Compound	Space group	System	Functional	Remark	Result
monoclinic HfO2	P21/c	C on O's site next to interstitial Cu, charge -1, on the O site with 4 Hf at 2.14 to 2.25 Å, atom: C with 1 Cu at 1.92 Å and 4 Hf at 2.13 to 2.22 Å, part of the defect	PBEsol ΔSCF on r²SCAN geometries	such values missed their lab check	C 1s BE shift referenced to the C_i defect with charge +4 -10.76 eV
Ru(0001)-(1×1)-H with H in all fcc hollows	-	C atom (in C12H31MoN4, which has no bond to the surface; bonded to 3 H and N; C-N 1.48 Å; one of 3 alike) of reacted Mo(NtBu)2(NMe2)2 (turned into C12H31MoN4 (with H from the slab, with no bond to the surface)), adsorbate coverage of 0.63 per nm²	PBEsol ΔSCF on r²SCAN+rVV10 geometries	not checked against measurements; other products may be lower; a charge-transfer final state, so the main line may lie higher	core-level C 1s binding-energy shift (relative to C bonded to 3 H and N in gaseous Mo(NtBu)2(NMe2)2, after adding the adsorbate-free surface's work function) 0.70 eV
pristine Cu(111)	-	C atom (in C5H4; bonded to 2 C, and to 2 Cu of the surface) of the adsorbed product of the step C5H5* → C5H4* + H* (earlier: Cp is adsorbed alone), adsorbate coverage of 1.14 per nm²	PBEsol ΔSCF on r²SCAN+rVV10 geometries	not checked against measurements; the product may have lower forms	core-level C 1s binding-energy shift (relative to C bonded to H and 2 C in gaseous CpH, C-C 1.35 to 1.46 Å, after adding the adsorbate-free surface's work function) -2.15 eV
OH-terminated 4H-SiC(0001) (one OH per surface Si atom)	-	C atom (in C8H25HfN4; bonded to 3 H and N; one of 8 alike) of reacted Hf(NMe2)4 (turned into C8H25HfN4 (with H from the slab, on O)), adsorbate coverage of 1.02 per nm²	r²SCAN ΔSCF on r²SCAN+rVV10 geometries	not checked against measurements; an idealized termination; other products may be lower	C 1s core-level shift (CLS) vs. C bonded to 3 H and N in gas-phase TDMAH, averaged over 8 such atoms -0.42 eV; initial-state term of the C 1s BE shift, ref. C bonded to 3 H and N in gaseous Hf(NMe2)4 (average of 8 such atoms) 0.71 eV; ΔE_FS for C 1s relative to C bonded to 3 H and N in gaseous Hf(NMe2)4, mean of 8 such atoms -1.13 eV
bare Ge(100) p(2×2) surface with tilted dimers	-	C atom (in C2H6N; bonded to 3 H and N; one of 2 alike) of the adsorbed product of the step SiH(NMe2)3 → SiH(NMe2)2* + NMe2*, adsorbate coverage of 0.78 per nm²	HSE06 ΔSCF on r²SCAN+rVV10 geometries	not checked against measurements; the product may have lower forms	ΔBE(C 1s) vs. C bonded to 3 H and N in SiH(NMe2)3(g) -1.13 eV
gaseous N-methylmethanimine (MeNCH2)	-	C atom (bonded to 3 H and N), free gas-phase molecule	all-electron r²SCAN ΔSCF on r²SCAN+rVV10 geometries	-	ΔBE(C 1s) vs. gas-phase CH4 (reference C bonded to 4 H) 0.75 eV
monoclinic ZrO2(-111) hydroxylated to 4.5 bridged OH groups/nm²	-	C atom (bonded to 2 H, C and Al; C-C 1.54 Å, C-Al 1.98 Å) of intact adsorbed AlEt3, adsorbate coverage of 0.75 per nm²	PBEsol ΔSCF on r²SCAN+rVV10 geometries	not checked against measurements; a bond of the surface opens	C 1s BE shift from C bound to 2 H, C and Al in gas-phase TEAl -1.73 eV
pristine Co(0001)	-	C atom (bonded to H and 2 C, and to Co of the surface; one of 4 alike) of intact adsorbed CoCp2, adsorbate coverage of 1.19 per nm²	RPBE ΔSCF on r²SCAN+rVV10 geometries	not checked against measurements; partly dissociated, with a bond stretched by over 18%; at best metastable, as a reacted form is lower	shift in C 1s core ionisation energy (binding energy plus adsorbate-free surface work function) relative to carbon attached to 4 H in CH4 gas -2.25 eV
β-Si3N4 (10-10) surface without adsorbates	-	C atom (bonded to 2 H, C and Zn; C-C 1.52 Å, C-Zn 2.07 Å) of intact adsorbed ZnEt2, adsorbate coverage of 0.76 per nm²	HSE06 ΔSCF on r²SCAN+rVV10 geometries	not checked against measurements; at best metastable, as a reacted form is lower	core-level binding-energy shift of C 1s with respect to C bonded to 2 H, C and Zn in ZnEt2 vapor 0.23 eV
F-terminated amorphous SiO2 (4.1 F nm⁻²)	-	C atom (bonded to 3 H and O; one of 4 alike) of intact adsorbed Hf(OMe)4, adsorbate coverage of 0.69 per nm²	HSE06 ΔSCF on r²SCAN+rVV10 geometries	not checked against measurements; one small patch, and a learned potential made the glass; the surface is metastable, as it has a lower form; at best metastable, as a reacted form is lower	C 1s binding energy shift relative to C bonded to 3 H and O in gas-phase Hf(OMe)4 0.39 eV
(110) surface of molybdenum with a 2×1 superstructure of oxygen in threefold hollows at half-monolayer coverage	-	C atom (in C11H19O2; bonded to H and 2 C) of reacted 2,2,6,6-tetramethyl-3,5-heptanedione (enol) (split into C11H19O2 (on Mo) and H (on O)), adsorbate coverage of 0.55 per nm²	r²SCAN ΔSCF on r²SCAN+rVV10 geometries	not checked against measurements; other products may be lower	core-level C 1s binding-energy shift (relative to C bonded to H and 2 C in gaseous Hthd, after adding the adsorbate-free surface's work function) -0.59 eV; initial-state part of the C 1s shift (relative to C bonded to H and 2 C in gaseous Hthd, after adding the adsorbate-free surface's work function) 1.64 eV; final-state (screening) part of the C 1s shift (relative to C bonded to H and 2 C in gaseous Hthd, after adding the adsorbate-free surface's work function) -2.23 eV
clean (100) surface of MgO	-	C atom (bonded to H, 2 C and Co; one of 5 alike) of intact adsorbed CoCp(CO)2, adsorbate coverage of 0.71 per nm²	PBEsol ΔSCF on r²SCAN+rVV10 geometries	not checked against measurements; less sure, as electrons probably drifted into a level that the hole pulls down	core-level C 1s binding-energy shift (relative to C bonded to H, 2 C and Co in gaseous CoCp(CO)2) -0.43 eV
clean h-La2O3(0001) surface	-	C atom (bonded to H and 2 C, and to La of the surface; one of 2 alike) of intact adsorbed aniline, adsorbate coverage of 0.83 per nm²	PBEsol ΔSCF on r²SCAN+rVV10 geometries	not checked against measurements; a little less sure, as it converged slowly	core-level C 1s binding-energy shift (relative to C bonded to H and 2 C in gaseous aniline, C-C 1.39 Å, the higher in binding energy of 2 such) -0.41 eV
TiN(111), with a full layer of NH in the places of the next N	-	C atom (bonded to 3 H and Al; one of 2 alike) of intact adsorbed AlMe2(OiPr), coverage 1.08 per nm²	PBEsol ΔSCF on r²SCAN+rVV10 geometries	not checked against measurements; an idealized termination; the hole is probably overscreened in this small cell	C 1s core-level shift vs. C bonded to 3 H and Al in gaseous AlMe2(OiPr) (adsorbate-free surface work function added) -3.17 eV
Cl:Si0.5Ge0.5(100)-(2×1) with both atoms of every dimer singly Cl-terminated	-	C atom (in C2H6, which has no bond to the surface; bonded to 3 H and C; one of 2 alike) of reacted InMe3 (split into CH3ClIn (with Cl from the slab, on Si) and C2H6 (with no bond to the surface)), adsorbate coverage of 0.82 per nm²	r²SCAN ΔSCF on r²SCAN+rVV10 geometries	not checked against measurements; one random arrangement of the alloy; other products may be lower	chemical shift ΔE_b of the C 1s core level relative to C with 3 H and one In as bonded neighbours in an isolated In(CH3)3 molecule 0.35 eV; initial-state effect on the C 1s CLBE shift, referenced to C bonded to 3 H and In in InMe3 vapor 0.56 eV; final-state (screening) part of the C 1s shift relative to C bonded to 3 H and In in gaseous InMe3 -0.21 eV
amorphous Al2O3 bearing 7.2 OH groups per square nanometer	-	C atom (bonded to 3 H and Si; one of 3 alike) of intact adsorbed SiMe3(NMe2), adsorbate coverage of 0.90 per nm²	r²SCAN ΔSCF on r²SCAN+rVV10 geometries	not checked against measurements; one small patch, and a learned potential made the glass; the surface is metastable, as it has a lower form	C 1s core-electron binding energy (CEBE) relative to that of C with 3 H and one Si as bonded neighbours in the free Me3SiNMe2 molecule 0.03 eV